At the r²SCAN+rVV10 level, AgCaSe4Sn2 in P2/m shows a ρ × λ (worst axis) of 45.9 ×10⁻¹⁶ Ω m².
At the r2SCAN level, CuGa3La2Rh4 in P-4m2 shows a ρ × λ (worst axis) of 47.2 ×10⁻¹⁶ Ω m².
According to r2SCAN, Ga3GePt2Sc2 in Cm has a ρ × λ (worst axis) of 40.9 ×10⁻¹⁶ Ω m².
At the r2SCAN level, MnFeB2 in Pmn21 shows a ρ × λ (worst axis) of 17.8 ×10⁻¹⁶ Ω m² and a spin polarization P of the electric current of 1 %.